Computed values

r2SCAN-D4//ωB97X-D3(BJ) predicts that the gas-phase dissociative electron attachment e⁻ + YCl2(NMe2) → YCl2⁻ + NMe2 (remark: not checked against measurements) has a thermochemical threshold energy at 0 K of 2.42 eV. ωB97M-V//ωB97X-D3(BJ) gives the gas-phase ion-pair formation e⁻ + TiCl3(Me-amd) → TiCl3⁻ + Me-amd⁺ (rearranged) + e⁻ (Me-amd: N,N'-dimethylacetamidinato) (remark: not checked against measurements) a thermochemical threshold energy at 0 K of 9.35 eV. ωB97M-V//ωB97X-D3(BJ) predicts that the gas-phase ion-pair formation e⁻ + BMe2(acac) → BMe(acac)⁺ + CH3⁻ + e⁻ (acac: acetylacetonato) (remark: not checked against measurements) has a thermochemical threshold energy at 0 K of 8.01 eV. r2SCAN-D4//ωB97X-D3(BJ) gives the gas-phase dissociative ionization e⁻ + Co(NH2)(cod) → Co(cod) + NH2⁺ + 2 e⁻ (cod: 1,5-cyclooctadiene) (remark: not checked against measurements) a thermochemical threshold energy at 0 K of 14.13 eV. PBE0-D3(BJ)//ωB97X-D3(BJ) predicts that the gas-phase dissociative ionization e⁻ + AlH(NMe2)2 → AlH(NMe2) + NMe2⁺ (rearranged) + 2 e⁻ (remark: not checked against measurements) has a thermochemical threshold energy at 0 K of 9.57 eV. ωB97M-V//ωB97X-D3(BJ) predicts that the gas-phase dissociative ionization e⁻ + Ga(OH)(Me-amd)2 → Ga(Me-amd)2 + OH⁺ + 2 e⁻ (Me-amd: N,N'-dimethylacetamidinato) (remark: not checked against measurements) has a thermochemical threshold energy at 0 K of 17.58 eV. B2GP-PLYP-D3(BJ)//ωB97X-D3(BJ) gives the gas-phase dissociative ionization e⁻ + LaCl2(OSiMe3) → LaCl2 + OSiMe3⁺ (rearranged) + 2 e⁻ (remark: not checked against measurements) a thermochemical threshold energy at 0 K of 11.68 eV. r2SCAN-D4//ωB97X-D3(BJ) gives the gas-phase ion-pair formation e⁻ + Mo(vtms)(CO)5 → Mo(CO)5⁻ + SiMe3(vinyl)⁺ + e⁻ (vtms: vinyltrimethylsilane) (remark: not checked against measurements) a thermochemical threshold energy at 0 K of 7.87 eV. r2SCAN-D4//ωB97X-D3(BJ) predicts that the gas-phase dissociative ionization e⁻ + MgCp(NHtBu) → Mg(NHtBu)⁺ (rearranged) + Cp + 2 e⁻ (remark: not checked against measurements) has a thermochemical threshold energy at 0 K of 10.08 eV. PBE0-D3(BJ)//ωB97X-D3(BJ) predicts that the gas-phase dissociative electron attachment e⁻ + Mn(OH)(Me-amd) → Mn(Me-amd)⁻ + OH (Me-amd: N,N'-dimethylacetamidinato) (remark: not checked against measurements) has a thermochemical threshold energy at 0 K of 4.08 eV. ωB97M-V//ωB97X-D3(BJ) predicts that the gas-phase ion-pair formation e⁻ + MnCp(CO)2(PH3) → Mn(CO)2(PH3)⁺ + Cp⁻ + e⁻ (remark: not checked against measurements; the double hybrid and the other functionals disagree) has a thermochemical threshold energy at 0 K of 8.21 eV. CCSD(T)//ωB97X-D3(BJ) predicts that the gas-phase ion-pair formation e⁻ + FeCpCl → FeCl⁺ + Cp⁻ + e⁻ (remark: not checked against measurements) has a thermochemical threshold energy at 0 K of 10.22 eV. ωB97M-V//ωB97X-D3(BJ) predicts that the gas-phase ion-pair formation e⁻ + YH(tBu)2 → YH(tBu)⁺ + tBu⁻ + e⁻ (remark: not checked against measurements) has a thermochemical threshold energy at 0 K of 8.03 eV. CCSD(T)//ωB97X-D3(BJ) predicts that the gas-phase dissociative ionization e⁻ + RhH(chd) → Rh(chd)⁺ + H + 2 e⁻ (chd: 1,3-cyclohexadiene) (remark: not checked against measurements; some of this molecule's thresholds have a large triples correction) has a thermochemical threshold energy at 0 K of 8.82 eV. ωB97M-V//ωB97X-D3(BJ) predicts that the gas-phase dissociative ionization e⁻ + W(O)Et4 → WEt4 + O⁺ + 2 e⁻ (remark: not checked against measurements) has a thermochemical threshold energy at 0 K of 20.12 eV. B2GP-PLYP-D3(BJ)//ωB97X-D3(BJ) gives the gas-phase dissociative ionization e⁻ + SeH(OSiMe3) → Se(OSiMe3)⁺ + H + 2 e⁻ (remark: not checked against measurements) a thermochemical threshold energy at 0 K of 10.85 eV.